First-principles data

compound & space group & case & method & remark & conduction-band effective mass [m0] & observed \\
\hline
Sr2HfSiO6 & Fm-3m & - & DFT (r2SCAN) & - & 0.74 & - \\
MgHg$_{2}$ZnTe$_{4}$ & Pmm2, No. 25 & - & DFT-PBEsol & doubtful: the gap is so narrow that the bands may be inverted & 0.03 & - \\
lonsdaleite (C) & - & -0.8% isotropic strain within the (0001) plane & revPBE+D3(BJ) & - & 0.35 & unstrained C (diamond, Fd-3m): electron mass 0.386 m_e (single crystal, conductivity, time-resolved cyclotron resonance) \\
AlInO$_{3}$ & R3c, No. 161 & - & DFT-PBEsol & - & 0.28 & - \\
ordered GaSe$_{0.5}$S$_{0.5}$ & P$\bar{6}$m2, No. 187 & - & PBE+D3(BJ) & - & 0.16 & - \\
Mg$_{3}$CdZn$_{2}$Se$_{6}$ & P3m1, No. 156 & [1$\bar{1}$00], [0001] shear strain component = +3.38% & revPBE & - & 0.14 & - \\
BaCdPF & P4/nmm, No. 129 & - & DFT (r2SCAN) & - & 0.28 & - \\
TlF & F$\bar{4}$3m, No. 216 & - & DFT-PBE & - & 0.57 & - \\
MgCdZnTe3 & P3m1 & +1% biaxial strain in the (0001) plane & DFT-PBE & - & 0.10 & - \\
ordered Hf$_{0.25}$Ti$_{0.75}$O$_{2}$ & Cm, No. 8 & -3.6% biaxial strain parallel to (001), zero out-of-plane strain & GFN1-xTB (tight binding) & doubtful & 2.34 & - \\
InGa2N3 & I-4m2 & -2% uniaxial strain along [001] & DFT-PBE & - & 0.07 & - \\
ZrSSe & - & ultrathin sheet, strained -1.6% along both in-plane axes & GFN1-xTB (tight binding) & doubtful & 0.99 & - \\
ordered InSe$_{0.75}$S$_{0.25}$ & P3m1, No. 156 & - & r2SCAN+D4 & - & 0.12 & - \\
ordered Bi$_{2}$Se$_{1.5}$Te$_{1.5}$ & - & ultrathin sheet & revTPSS & - & 0.10 & - \\
La$_{2}$SO$_{6}$ & C2/c, No. 15 & - & DFT-PBE & - & 2.06 & - \\
Cd2SeSO8 & Amm2 & +1.6% biaxial strain parallel to (001), zero out-of-plane strain & PBE+D3(BJ) & - & 0.41 & - \\